Br₃Cd₂ClO₄Pb₄ [P1] was studied in rVV10, where its energy of formation equals -1.31 eV/atom.
Within DFT-r2SCAN, a neutral cobalt-on-tin antisite (6-fold site) in Ag₂CoCuSn₄ [P2/m] (32-atom cell) is found to have a mean outward shift of the defect site's first shell of neighbours of -0.114 Å and a largest shift of a host atom of 0.255 Å.
The (001) surface of K4InBr5 [I4/m] (13.1 Å film) was studied in DFT-PBEsol, where its electron affinity equals 1.45 eV.
The (001) facet of GaPdSc [Pnma] (15.0 Å film) was studied in DFT-HSE06 (remark: doubtful: it includes the strain energy of another functional's geometry), where its surface energy equals 1.90 J/m2.
O₄TiV [Pmma] was studied in DFT-PBEsol, where its volume equals 10.9 Å³/atom.
CaO₅V₂ [P2₁/m] was studied in DFT-HSE06, where its calculated widest gap near the Fermi level equals 3.373 eV, its calculated gap between filled and empty levels equals 3.373 eV and its largest spin moment on one atom equals 0.774 μB.
The (101̄0) facet of BaO₈TiV₂ [P3̄m1] (4.8 Å film) was studied in DFT-HSE06, where its surface energy equals 1.81 J/m2.
Substitutional gold on the platinum site in LaPdPt₂Si₂ [C2/m] (1 in 8) was studied in DFT-HSE06, where its substitution energy equals 1.59 eV.
The (100) facet of Bi₂CaF₈ [I4/mmm] (8.4 Å film) was studied in WC, where its ionization energy equals 8.21 eV.
In₃MgSr₄ [R3̄m] was studied in mBEEF, where its calculated band gap equals 0.00 eV.
Within DD-RSH-CAM, a neutral sulfur vacancy in AlBrS [C2/m] (36-atom cell) is found to have a calculated widest gap near the Fermi level of 4.299 eV and a calculated gap between filled and empty levels of 4.299 eV.
Bi₄GeSe₈Sn [Cm] was studied in r²SCAN+D3(BJ), where its energy of formation equals -0.38 eV/atom.
Substitutional aluminum on the silicon site in Mg₂Pd₃Si [R3̄m] (1 in 4) was studied in DFT-HSE06, where its density of states within about 0.4 eV of the Fermi level equals 0.222 states/eV per atom.
The (001) facet of B₃FeMn [Cmcm] (10.3 Å film) was studied in DFT-HSE06, where its work function equals 5.00 eV.
The (112̄0) facet of BaCa₄Sr₂ [P3m1] (10.0 Å film) was studied in AM05, where its calculated band gap equals 0.00 eV.
Within DFT-r2SCAN, the (001) facet of NbSn [Cmcm] (11.1 Å film) is found to have a mean distance to the nearest neighbour of 2.757 Å, a distance between the film's outermost nuclei of 8.962 Å and a shortest distance between two atoms of 2.712 Å.
The (100) facet of MnN₃Zn₂ [Cmc2₁] (9.4 Å film) was studied in DFT-PBEsol (remark: not the ground state), where its calculated band gap equals 0.00 eV.
Within DFT-r2SCAN, the (10-11) surface of MgNi2In4 [R-3m] (3.7 Å film) is found to have a work function of 4.09 eV.
Within MS1, substitutional scandium on the tantalum site (site 1 of 2) in C₄SiTa₂Ti [P3m1] (1 in 8) (remark: doubtful: it includes the strain energy of another functional's geometry) is found to have a substitution energy of -1.00 eV.
Within DFT-HSE06, a film with its surfaces parallel to the (110) planes of Al₅Fe₄Ir (about 8 Å thick, with In for the outermost Al) is found to have a net moment of 1.08 μB/atom.
Within vdW-DF2, Mn substituting for V (site 2 of 3) in V2Se3 [Cm] (1 in 12) is found to have a net spin moment of the cell of 26 μB and a largest spin moment on one atom of 4.067 μB.
Within DFT-HSE06, the (100) facet of AgAlMg₂Se₄ [I4̄2m] (14.9 Å film) is found to have a calculated smallest direct gap of 2.171 eV.
Within sX-LDA, CaHgP₂Sr [Cmc2₁] is found to have a calculated smallest direct gap of 0.885 eV.
Substitutional manganese on the nickel site in GeNiPd [P4/nmm] (1 in 8) was studied in rev-vdW-DF2, where its density of states within about 0.4 eV of the Fermi level equals 0.339 states/eV per atom, its spin polarisation near the Fermi level equals -38.19 %, its net spin moment of the cell equals 2.524 μB and its largest spin moment on one atom equals 2.503 μB.